DFT results

r2SCAN+rVV10 gives the reaction N-H* + HfCp(NMe2)3 → N-Hf(C5H5)(NMe2)2* + HNMe2 (HfCp(NMe2)3 = (cyclopentadienyl)tris(dimethylamido)hafnium) at a full inhibitor layer of 1,2,4-triazole (bound by triazole + NH2* → C2H2N3* + NH3; 3.4 per nm²), less one molecule per cell, on a-Si3N4 slab terminated by NH2 (4.3 nm⁻²) and NH (4.3 nm⁻²) (1.16 nm² cell) (remark: an unconfirmed saddle; one patch of a glass that a learned potential made; the slab has a lower form) a shorter of the two H-N distances involved in the reaction at the transition state of 1.02 angstrom, a longer of the two H-N distances involved in the reaction at the transition state of 2.29 angstrom, a shorter of the two Hf-N distances involved in the reaction at the transition state of 2.25 angstrom and a longer of the two Hf-N distances involved in the reaction at the transition state of 3.04 angstrom. HISS gives Fe_{i} in alpha-quartz SiO2 [#154] (net spin 4 μB at charge 0 and 3 μB at charge -1) a configuration-coordinate difference ΔQ between the q = 0 and q = -1 equilibrium geometries of 9.62 amu^½ Å and a maximum atomic displacement between charge states 0 and -1 of 1.20 angstrom.